Compound  Space group  Theory  Result
K2Mg2SbP  No. 99  r2SCAN+rVV10  density-of-states mass of conduction electrons 0.26 m0; effective density of states in the conduction band at 300 K 3.4e+18 cm⁻³; energy of the next conduction band above the lowest one 0.29 eV; effective hole mass 0.65 m0; hole density-of-states effective mass 3.5 m0; valence band effective density of states N_v at 300 K 1.6e+20 cm⁻³
Fe2NbBr8  No. 12  r2SCAN+U+rVV10  density-of-states mass of conduction electrons 3.8 m0; effective density of states in the conduction band at 300 K 1.9e+20 cm⁻³; energy separation to the next conduction band of the same spin 0.00 eV; effective hole mass 12 m0; hole density-of-states effective mass 11 m0; valence band effective density of states N_v at 300 K 9.8e+20 cm⁻³
C6H5FN2O2  No. 14  r2SCAN+rVV10  density-of-states mass of conduction electrons 4.7 m0; effective density of states in the conduction band at 300 K 2.5e+20 cm⁻³; energy of the next conduction band above the lowest one 0.00 eV; effective hole mass 4.1 m0; hole density-of-states effective mass 9.5 m0; valence band effective density of states N_v at 300 K 7.3e+20 cm⁻³
K3CdBr5  No. 140  r2SCAN+rVV10  density-of-states mass of conduction electrons 0.46 m0; effective density of states in the conduction band at 300 K 7.7e+18 cm⁻³; energy of the next conduction band above the lowest one 1.07 eV; effective hole mass 3.8 m0; hole density-of-states effective mass 3.0 m0; valence band effective density of states N_v at 300 K 1.3e+20 cm⁻³
K2VBr6  No. 12  r2SCAN+U+rVV10  density-of-states mass of conduction electrons 1.4 m0; effective density of states in the conduction band at 300 K 3.9e+19 cm⁻³; energy separation to the next conduction band of the same spin 0.11 eV; separation between E_c↑ and E_c↓ 1.02 eV; effective hole mass 1.9 m0; hole density-of-states effective mass 2.9 m0
Cs2TaNiS4  No. 70  r2SCAN+rVV10  density-of-states mass of conduction electrons 15 m0; effective density of states in the conduction band at 300 K 1.5e+21 cm⁻³; energy separation to the next conduction band of the same spin 1.19 eV; effective hole mass 10 m0; hole density-of-states effective mass 12 m0; valence band effective density of states N_v at 300 K 1.1e+21 cm⁻³
Na2TlCeBr6  R3  r2SCAN+U  density-of-states mass of conduction electrons 34 m0; effective density of states in the conduction band at 300 K 5e+21 cm⁻³; energy separation to the next conduction band of the same spin 0.00 eV; separation between E_c↑ and E_c↓ 0.85 eV; hole density-of-states effective mass 23 m0; valence band effective density of states N_v at 300 K 2.7e+21 cm⁻³
C16H10O4  P21/c  r2SCAN+rVV10  density-of-states mass of conduction electrons 15 m0; effective density of states in the conduction band at 300 K 1.4e+21 cm⁻³; energy of the next conduction band above the lowest one 0.00 eV; effective hole mass 1.9 m0; hole density-of-states effective mass 1.8 m0; valence band effective density of states N_v at 300 K 6e+19 cm⁻³
Ba2SrCr2O8  P1  r2SCAN+U  density-of-states mass of conduction electrons 9.0 m0; effective density of states in the conduction band at 300 K 6.7e+20 cm⁻³; energy separation to the next conduction band of the same spin 0.01 eV; separation between E_c↑ and E_c↓ 0.86 eV; effective hole mass 9.2 m0; hole density-of-states effective mass 5.4 m0
CoMnO4  No. 2  r2SCAN+U  density-of-states mass of conduction electrons 0.50 m0; effective density of states in the conduction band at 300 K 8.8e+18 cm⁻³; energy separation to the next conduction band of the same spin 0.30 eV; effective hole mass 2.6 m0; hole density-of-states effective mass 3.1 m0; valence band effective density of states N_v at 300 K 1.4e+20 cm⁻³
RbInCrCl6  No. 5  r2SCAN+U+rVV10  density-of-states mass of conduction electrons 19 m0; effective density of states in the conduction band at 300 K 2e+21 cm⁻³; energy separation to the next conduction band of the same spin 0.23 eV; hole density-of-states effective mass 18 m0; valence band effective density of states N_v at 300 K 1.9e+21 cm⁻³; spacing between the uppermost valence band and the next one of like spin 1.05 eV
Cu2ZnHfS4  No. 121  DFT-r2SCAN  density-of-states mass of conduction electrons 2.0 m0; effective density of states in the conduction band at 300 K 7e+19 cm⁻³; energy of the next conduction band above the lowest one 0.28 eV; effective hole mass 3.2 m0; hole density-of-states effective mass 8.4 m0; valence band effective density of states N_v at 300 K 6.1e+20 cm⁻³
CaBi2MnO6  No. 146  r2SCAN+U  density-of-states mass of conduction electrons 1.4 m0; effective density of states in the conduction band at 300 K 4.1e+19 cm⁻³; energy separation to the next conduction band of the same spin 0.19 eV; effective hole mass 6.3 m0; hole density-of-states effective mass 9.4 m0; valence band effective density of states N_v at 300 K 7.3e+20 cm⁻³
Cr4WF12  No. 139  r2SCAN+U  density-of-states mass of conduction electrons 0.93 m0; effective density of states in the conduction band at 300 K 2.2e+19 cm⁻³; energy separation to the next conduction band of the same spin 0.66 eV; separation between E_c↑ and E_c↓ 0.78 eV; effective hole mass 2.1 m0; hole density-of-states effective mass 2.8 m0
BaSnP2  No. 122  r2SCAN+rVV10  density-of-states mass of conduction electrons 1.3 m0; effective density of states in the conduction band at 300 K 3.7e+19 cm⁻³; energy of the next conduction band above the lowest one 0.33 eV; effective hole mass 0.42 m0; hole density-of-states effective mass 0.46 m0; valence band effective density of states N_v at 300 K 7.7e+18 cm⁻³
BaSrNi2O6  No. 187  r2SCAN+U  density-of-states mass of conduction electrons 5.9 m0; effective density of states in the conduction band at 300 K 3.6e+20 cm⁻³; energy of the next conduction band above the lowest one 0.04 eV; effective hole mass 4.4 m0; hole density-of-states effective mass 6.6 m0; valence band effective density of states N_v at 300 K 4.2e+20 cm⁻³
Hg3SiO2F6  No. 164  r2SCAN+rVV10  density-of-states mass of conduction electrons 0.66 m0; effective density of states in the conduction band at 300 K 1.4e+19 cm⁻³; energy of the next conduction band above the lowest one 3.71 eV; effective hole mass 4.3 m0; hole density-of-states effective mass 5.6 m0; valence band effective density of states N_v at 300 K 3.4e+20 cm⁻³
C14H12N6S2  P-1  r2SCAN+rVV10  density-of-states mass of conduction electrons 13 m0; effective density of states in the conduction band at 300 K 1.2e+21 cm⁻³; energy of the next conduction band above the lowest one 0.00 eV; effective hole mass 9.8 m0; hole density-of-states effective mass 9.6 m0; valence band effective density of states N_v at 300 K 7.5e+20 cm⁻³
wolframite-type indium vanadate  No. 13  DFT-r2SCAN  density-of-states mass of conduction electrons 3.9 m0; effective density of states in the conduction band at 300 K 1.9e+20 cm⁻³; energy of the next conduction band above the lowest one 0.51 eV; effective hole mass 1.7 m0; hole density-of-states effective mass 2.1 m0; valence band effective density of states N_v at 300 K 7.8e+19 cm⁻³
Ac2NI2Cl  No. 72  r2SCAN+rVV10  density-of-states mass of conduction electrons 0.52 m0; effective density of states in the conduction band at 300 K 9.4e+18 cm⁻³; energy of the next conduction band above the lowest one 0.58 eV; effective hole mass 1.4 m0; hole density-of-states effective mass 1.9 m0; valence band effective density of states N_v at 300 K 6.8e+19 cm⁻³
Rb6InP3S14  No. 15  r2SCAN+rVV10  density-of-states mass of conduction electrons 5.1 m0; effective density of states in the conduction band at 300 K 2.9e+20 cm⁻³; energy of the next conduction band above the lowest one 0.00 eV; effective hole mass 4.5 m0; hole density-of-states effective mass 4.1 m0; valence band effective density of states N_v at 300 K 2.1e+20 cm⁻³
SrHfO3 (strontium hafnate)  No. 99  DFT-r2SCAN  density-of-states mass of conduction electrons 1.0 m0; effective density of states in the conduction band at 300 K 2.6e+19 cm⁻³; energy of the next conduction band above the lowest one 0.02 eV; effective hole mass 2.0 m0; hole density-of-states effective mass 5.7 m0; valence band effective density of states N_v at 300 K 3.4e+20 cm⁻³
SrGaAtO6  No. 163  DFT-r2SCAN  density-of-states mass of conduction electrons 0.68 m0; effective density of states in the conduction band at 300 K 1.4e+19 cm⁻³; energy of the next conduction band above the lowest one 0.24 eV; effective hole mass 8.0 m0; hole density-of-states effective mass 18 m0; valence band effective density of states N_v at 300 K 1.9e+21 cm⁻³
Ba3Hf2ZrO9  No. 164  DFT-r2SCAN  density-of-states mass of conduction electrons 1.5 m0; effective density of states in the conduction band at 300 K 4.4e+19 cm⁻³; energy of the next conduction band above the lowest one 0.00 eV; effective hole mass 2.1 m0; hole density-of-states effective mass 6.9 m0; valence band effective density of states N_v at 300 K 4.5e+20 cm⁻³
FeZr3F15  No. 167  r2SCAN+U  density-of-states mass of conduction electrons 31 m0; effective density of states in the conduction band at 300 K 4.4e+21 cm⁻³; energy separation to the next conduction band of the same spin 0.00 eV; separation between E_c↑ and E_c↓ 1.85 eV; effective hole mass 10 m0; hole density-of-states effective mass 14 m0
CsMoO2F3  Imma  DFT-r2SCAN  density-of-states mass of conduction electrons 6.2 m0; effective density of states in the conduction band at 300 K 3.9e+20 cm⁻³; energy of the next conduction band above the lowest one 0.04 eV; effective hole mass 5.4 m0; hole density-of-states effective mass 8.7 m0; valence band effective density of states N_v at 300 K 6.4e+20 cm⁻³
K9Fe2O7  P213  r2SCAN+U  density-of-states mass of conduction electrons 0.29 m0; effective density of states in the conduction band at 300 K 3.9e+18 cm⁻³; energy separation to the next conduction band of the same spin 1.14 eV; separation between E_c↑ and E_c↓ 0.37 eV; hole density-of-states effective mass 20 m0; valence band effective density of states N_v at 300 K 2.3e+21 cm⁻³
Ca4BiNTe  Cmcm  r2SCAN+rVV10  density-of-states mass of conduction electrons 0.38 m0; effective density of states in the conduction band at 300 K 6e+18 cm⁻³; energy of the next conduction band above the lowest one 0.57 eV; effective hole mass 0.41 m0; hole density-of-states effective mass 0.54 m0; valence band effective density of states N_v at 300 K 1e+19 cm⁻³
K2ZnNp3O12  No. 12  DFT-r2SCAN  density-of-states mass of conduction electrons 27 m0; effective density of states in the conduction band at 300 K 3.6e+21 cm⁻³; energy separation to the next conduction band of the same spin 0.00 eV; separation between E_c↑ and E_c↓ 0.01 eV; hole density-of-states effective mass 22 m0; valence band effective density of states N_v at 300 K 2.5e+21 cm⁻³
Cs2LiV3F12  No. 148  r2SCAN+U  density-of-states mass of conduction electrons 15 m0; effective density of states in the conduction band at 300 K 1.5e+21 cm⁻³; energy separation to the next conduction band of the same spin 0.01 eV; separation between E_c↑ and E_c↓ 1.23 eV; effective hole mass 36 m0; hole density-of-states effective mass 9.6 m0
Cs2Ac2PuO6  No. 12  DFT-r2SCAN  density-of-states mass of conduction electrons 4.3 m0; effective density of states in the conduction band at 300 K 2.2e+20 cm⁻³; energy separation to the next conduction band of the same spin 0.08 eV; separation between E_c↑ and E_c↓ 0.81 eV; effective hole mass 32 m0; hole density-of-states effective mass 19 m0
NaBeCrS3  Cmcm  DFT-r2SCAN  density-of-states mass of conduction electrons 3.9 m0; effective density of states in the conduction band at 300 K 2e+20 cm⁻³; energy separation to the next conduction band of the same spin 0.58 eV; effective hole mass 1.5 m0; hole density-of-states effective mass 5.0 m0; valence band effective density of states N_v at 300 K 2.8e+20 cm⁻³